Formula & Symmetry & System & Functional & Result \\
\hline
triclinic IrBiSb & P$\bar{1}$, No. 2 & neutral $\mathrm{Sb_{Bi}}$ center, 36-atom cell, from the pure elements & DFT-r2SCAN & formation energy E$_f$ -0.44 eV \\
cubic ordered GaP$_{0.25}$Sb$_{0.75}$ & P$\bar{4}$3m, No. 215 & - & DFT-r2SCAN & Voigt–Reuss–Hill shear modulus 38.19 GPa; polycrystalline Young's modulus (Hill) 94.44 GPa; elastic constant C$_{11}$ 96.64 GPa; elastic constant C$_{12}$ 41.31 GPa; elastic constant C$_{44}$ 47.39 GPa; Voigt-Reuss-Hill Poisson ratio ν$_{VRH}$ 0.237 \\
CeSF & P4/nmm & (001) surface, 13.8 Å film & PBEsol+SOC & net spin moment 0.29 μB/atom \\
orthorhombic SrLa$_2$O$_4$ & Cmcm, No. 63 & $\mathrm{Ba_{La}}$ center, 12.5% Ba & DFT-r2SCAN & total magnetization of the cell 1 μ_B \\
tetragonal FeRhPd & P4/nmm, No. 129 & - & DFT-PBEsol & atomic volume 13.2 Å³/atom \\
monoclinic ordered In$_{0.125}$Ga$_{0.625}$Al$_{0.25}$P & Pm, No. 6 & neutral $\mathrm{P_{i}}$ center, 32-atom cell & DFT-HSE06 & calculated widest band gap in the vicinity of the Fermi level 0.530 eV; calculated HOMO-LUMO gap 0.000 eV \\
trigonal TiSi$_2$C$_3$(11$\bar{2}$0) & P3m1, No. 156 & 9.4 Å film & vdW-DF3-opt1 & EA 4.12 eV \\
monazite-type lanthanum arsenate & P2$_1$/c, No. 14 & - & evGW0@r2SCAN & calculated widest band gap in the vicinity of the Fermi level 7.546 eV; calculated HOMO-LUMO gap 7.546 eV \\